When orthorhombic K2CsI2Br in #65 is calculated with GGA-PBEsol, the highest zone-center phonon frequency of the computed cell is 121.4 1/cm and the energy of mixing ΔE_mix (reference states: CsK2Br3 and CsK2I3, both in space group I4/mmm) is 18.35 meV/atom.

When a sheet of Sn3Te2S4 is calculated with MACE-MPA-0 (machine-learned potential), the highest zone-center phonon frequency of the computed cell is 268.7 1/cm.